Computed values

cubic CaHf$_{3}$N$_{4}$ (space group Pm$\bar{3}$m) / r²SCAN, from the Fermi surface / mean plasma energy ħω_p 6.56 eV
tetragonal NiPdCu$_{6}$Be (space group I4mm), spin-orbit: if heavy / DFT-r2SCAN / phonon-limited resistivity at 300 K along the most conductive direction (r2SCAN, with any spin-orbit correction) 3.25 uOhm cm / resistivity anisotropy ρ$_{max}$/ρ$_{min}$ (r2SCAN, with any spin-orbit correction) 1.34 / r2SCAN Ziman electron-phonon resistivity at 77 K, SOC-corrected where applicable 0.51 uOhm cm / phonon-limited TCR at 300 K (r2SCAN, including any SOC correction) 0.376 % per K / electron transport relaxation time τ$_{tr}$ at 300 K (Drude model, r2SCAN, incl. any SOC correction) 29.9 fs / ω$_{p}$ (r2SCAN + SOC correction, if any) 6.79 eV
Li3TaTe4 (space group I-42m) / DFT-r2SCAN / mean atomic volume 32 Å³/atom
tetragonal GeO$_{2}$ (space group I4$_{1}$/amd) / DFT-HSE06 / formation energy per atom -1.6 eV per atom [measured: GeO2 (phase not stated): formation enthalpy -580 kJ/mol (298 K)]